Task: estimate the r2SCAN meta-GGA result for a 2D form of GeSbTe3.
Answer: lattice constant a 4.095 Å, unit-cell parameter b 7.132 Å and distance between the outermost atomic planes 7.340 Å